DFT results

With r2SCAN+rVV10, we obtain for a neutral vacant Ga site in Ga2Te3 (gallium sesquitelluride) (Cc, #9) (at the Ga-rich extreme) a defect formation enthalpy ΔH_f of 1.94 eV.

With r2SCAN, against HSE06's band edges, we obtain for a N interstitial in ZnO (zinc monoxide) a donor energy level below the bottom of the conduction band of 0.60 eV and a depth ΔE of the deepest defect level from the closer of E_c and E_v of 0.60 eV.

Calculations on PrEu2 (I4/mmm) with r2SCAN (remark: 4f moments left out) yield a net spin moment of 0.00 Bohr magnetons per atom.

With r2SCAN, we obtain for the (111) surface of Zr3Ge2 (P4/mbm) a surface energy γ of 1.88 J/m2.

Calculations on Tc3Ni (Pm-3m, #221) with r2SCAN yield a bulk modulus B_0 of 305 GPa.

Calculations on the (210) TiB12 surface (Fm-3m, #225) with r2SCAN+rVV10 (remark: perhaps lowered by a distortion) yield a surface energy γ of 2.60 J/m2.

With r2SCAN, against HSE06's band edges, we obtain for C on S's site in zinc-blende BeS (F-43m) a donor energy level below the bottom of the conduction band of 3.43 eV, a defect acceptor level above the valence band edge of 1.27 eV and a depth ΔE of the deepest defect level from the closer of E_c and E_v of 1.64 eV.

Calculations on the (102) ScSnO surface (P4/nmm, #129) with r2SCAN (remark: on (102), next to Sc) yield an E_a(H2(g) dissociative adsorption, r2SCAN) of 0.545 eV, a r2SCAN H2* dissociation barrier of 0.71 eV and a H2 dissociation TS energy (r2SCAN) of 0.54 eV.